| formula | symmetry | case | functional | change in relaxation volume upon pair formation [Å^3] | max. displacement of a matrix atom [Å] | QTAIM atomic charge q(Ag) [e] | d_min(Ag-Cu) [Å] | off-center displacement of Ag [Å] | QTAIM atomic charge q(F) [e] |
|---|---|---|---|---|---|---|---|---|---|
| Cu | Fm-3m | Ag_Cu–F_Cu defect pair, 108-site supercell, pair separation 3.02 Å, lattice-site separation 3.57 Å, 4 common host neighbors | r²SCAN | 0.6 | 0.12 | -0.18 | 2.59 | 0.01 | -0.75 |